DFT results

Within LDA, MnPtTe2 [P-3m1, no. 164] is found to have a density of states within about 0.4 eV of the Fermi level of 0.789 states/eV per atom and a largest spin moment on one atom of 2.851 μB.
Within r²SCAN, a nanosheet of PbO is found to have an ionization energy of 4.94 eV.